First-principles data

Crystal & Space group & Case & Theory & Remark & Result \\
\hline
tetragonal HfZrCrN$_{3}$ & I4mm, tetragonal & - & PET-OMat-S (machine-learned potential) & - & G$_{VRH}$ 128.2 GPa; aggregate Young's modulus Y (VRH) 324.8 GPa; elastic constant C$_{11}$ 421.5 GPa; elastic constant C$_{12}$ 152.1 GPa; elastic constant C$_{13}$ 135.2 GPa; elastic constant C$_{33}$ 399.9 GPa \\
(11$\bar{2}$0) rhombohedral ordered In$_{0.5}$Al$_{0.5}$As$_{0.5}$Sb$_{0.5}$ surface & R3m, rhombohedral & slab thickness = 4.4 Å & PW91 & - & CBM depth below vacuum 3.51 eV \\
rhombohedral ordered Hg$_{0.5}$Zn$_{0.5}$Te & R3m, rhombohedral & neutral V$_\text{Zn}$ center, biaxial ε$_{∥}$ = +2.4% in (0001) ({111} in cubic indices), 28 atoms/cell & DFT (PBE) & doubtful & total spin moment per cell 0.351 μ_B; maximum local spin moment 0.049 μ_B \\
trigonal HfWCN & P3m1, trigonal & B$_\text{C}$ center, 1/9 substitution & r2SCAN meta-GGA & - & mean density of states in a window of roughly ±0.4 eV centred on E$_{F}$ 0.380 states/eV per atom \\